DFT results

| compound | space group | system | method | remark | result |
|---|---|---|---|---|---|
| (100) tetragonal Rh2YB2C surface | I4/mmm | 3.7 Å film | SCAN+rVV10 | - | density of states within about 0.2 eV of the Fermi level 0.358 states/eV per atom |
| BiTaTi2 | - | (110) film, about 12 Å thick, with Sb for the outermost Bi | DFT (LDA) | - | density of states within about 0.2 eV of the Fermi level 0.868 states/eV per atom |
| SrAgCu2Sb2 | P-3m1 | - | SOGGA | - | density of states within about 0.2 eV of the Fermi level 0.450 states/eV per atom |
| Pd5In2Ge | Pbam | (100) surface, 5.6 Å film | rev-vdW-DF2 | - | density of states within about 0.2 eV of the Fermi level 0.439 states/eV per atom |
| Hf2Sb | I4/mmm | (001) surface, 18.9 Å film | r2SCAN+rVV10 | - | density of states within about 0.2 eV of the Fermi level 1.053 states/eV per atom |
| LaNi2BiAs | P4/nmm | (100) surface, 4.4 Å film | DFT-HSE06 | doubtful: the cells may differ in a second way, such as a distortion that only some of them made, so their differences needn't come from the stated change | density of states within about 0.2 eV of the Fermi level 0.420 states/eV per atom |
| BaMg5Pt2 | Immm | (010) surface, 12.2 Å film | r2SCAN+SOC | - | density of states within about 0.2 eV of the Fermi level 0.521 states/eV per atom |
| orthorhombic In5N2PAs2 | Imm2 | - | DFT-PBEsol | - | density of states within about 0.2 eV of the Fermi level 0.040 states/eV per atom; shear modulus (Hill average) 32.53 GPa; Young's modulus (Hill average) 85.32 GPa; Poisson's ratio (Hill average) 0.311; Vickers hardness (empirical estimate) 4.912 GPa; longitudinal speed of sound in a polycrystal 4.452 km/s |
| (10-11) rhombohedral Ga2Ag2Mg2Ba surface | R-3m | 7.8 Å film | DFT-PBEsol | - | density of states within about 0.2 eV of the Fermi level 0.544 states/eV per atom |
| tetragonal SnGa8 | I4/mmm | - | HSE12 | - | density of states within about 0.2 eV of the Fermi level 0.331 states/eV per atom |
| orthorhombic Pd4MoNb | Pmmm | - | MS0 | - | density of states within about 0.2 eV of the Fermi level 0.605 states/eV per atom |
| (100) tetragonal PdTa2 surface | P4/nmm | 8.2 Å film | MS1 | - | density of states within about 0.2 eV of the Fermi level 0.925 states/eV per atom |
| orthorhombic Ga2Zn5La | Immm | - | r2SCAN+D3(BJ)-ATM | - | density of states within about 0.2 eV of the Fermi level 0.271 states/eV per atom |
| monoclinic WTaS3Te | Cm | sheet, 1 layer | rVV10 | - | density of states within about 0.2 eV of the Fermi level 0.592 states/eV per atom |
| Ca2RhZn3 | P63/mmc | (10-10) surface, 13.8 Å film | DFT-PBEsol | - | density of states within about 0.2 eV of the Fermi level 0.567 states/eV per atom |
| (110) orthorhombic Zr2ScMg surface | Pmm2 | 7.7 Å film | DFT-PBEsol | - | density of states within about 0.2 eV of the Fermi level 1.371 states/eV per atom |
| Y3Sb2S | P-3m1 | (11-20) surface, 12.5 Å film | DFT-PBEsol | - | density of states within about 0.2 eV of the Fermi level 0.344 states/eV per atom |
| GaZn2Y3 | - | (110) film, about 8 Å thick, with Sn for the outermost Ga | mBEEF | - | density of states within about 0.2 eV of the Fermi level 0.753 states/eV per atom |
| rhombohedral Y2SiSe | R-3m | - | DFT-PBEsol | - | density of states within about 0.2 eV of the Fermi level 0.266 states/eV per atom; mean Fermi velocity 4.555 10⁵ m/s |
| Fe4Pd4Ni | I4/mmm | - | DFT-PBEsol | - | density of states within about 0.2 eV of the Fermi level 0.972 states/eV per atom; spin polarisation near the Fermi level -68.68 %; shear modulus (Hill average) 52.76 GPa; Young's modulus (Hill average) 145.3 GPa; elastic constant C11 267.7 GPa; elastic constant C12 143.2 GPa |
| (010) orthorhombic Ga4Sc2La surface | Immm | 8.3 Å film | vdW-DF-C09 | - | density of states within about 0.2 eV of the Fermi level 0.925 states/eV per atom |
| (111) cubic VK2Br6 surface | Fm-3m | 5.9 Å film | r2SCAN+D3(BJ)-ATM | doubtful: the run may have ended in a false, metastable or unconverged electronic or spin state | density of states within about 0.2 eV of the Fermi level 0.531 states/eV per atom; spin polarisation near the Fermi level 99.95 % |
| (10-10) hexagonal SnPd6Te2 surface | P-62m | 12.9 Å film | DFT-PBEsol | - | density of states within about 0.2 eV of the Fermi level 0.409 states/eV per atom |
| (100) tetragonal Nb4HfN5 surface | I4/m | 3.5 Å film | EV93 | - | density of states within about 0.2 eV of the Fermi level 0.346 states/eV per atom |